1. hydroxylated (101) surface of α-cristobalite SiO₂, 4.9 OH nm⁻², all single silanols, reaction O-WCl4* + H2O2 → O-WCl3(OOH)* + HCl (co-reactant's ligand exchange; following O-H* + WCl5 → O-WCl4* + HCl; the grafted W is bonded to one O and one OH of the surface), 1.63 nm² cell: transition-state theory on HSE06-D3(BJ)//r2SCAN+rVV10 (remark: r2SCAN+rVV10 missed its lab check on barriers; a lower path may exist; the saddle may be that of another motion) common logarithm of the barrier-crossing frequency per free site, in s⁻¹, from the gas at 1 Torr and 300 °C 3.0, common logarithm of the barrier-crossing frequency per free site, in s⁻¹, from the gas at 1 Torr and 400 °C 3.0, log10 of the rate constant in s⁻¹ from the adsorbed state at 100 °C -0.8, log10 of the rate constant in s⁻¹ from the adsorbed state at 200 °C 2.3, log10 of the rate constant in s⁻¹ from the adsorbed state at 300 °C 4.3, log10 of the rate constant in s⁻¹ from the adsorbed state at 400 °C 5.8